First-principles data

r2SCAN meta-GGA gives Pd3Si4 (R-3m, No. 166) ((0001) biaxial strain, ε_∥ = +2.4%, ε_⊥ = 0) a mean distance to the nearest neighbour of 2.507 Å, a shortest distance from Si to its first shell of neighbours of 2.453 Å and a longest distance from Si to its first shell of neighbours of 2.654 Å.

HSE06 hybrid DFT gives layered lithium niobite ([11-20] axis strained by -3.6%, remaining dimensions unchanged) a mean distance to the nearest neighbour of 2.068 Å, a shortest distance from O to its first shell of neighbours of 2.059 Å and a longest distance from O to its first shell of neighbours of 2.126 Å.

HSE06+D3 gives GaInO3 (Cmc21, No. 36) ((010) biaxial strain, ε_∥ = +2%, ε_⊥ = 0) a mean distance to the nearest neighbour of 1.916 Å, a shortest distance from In to its first shell of neighbours of 2.131 Å and a longest distance from In to its first shell of neighbours of 2.260 Å.

r2SCAN meta-GGA predicts that triclinic copper(II) tungstate (P-1, No. 2) ([001] axis strained by +3%, remaining dimensions unchanged) has a mean distance to the nearest neighbour of 1.860 Å, a shortest distance from Cu to its first shell of neighbours of 1.916 Å and a longest distance from Cu to its first shell of neighbours of 2.045 Å.